[DFT-r2SCAN] Ir2ZnZr (I4/mmm): volume = 15.6 Å³ per atom
[DFT-r2SCAN] ScNiRh2B2 (Cccm): volume = 11.9 Å³ per atom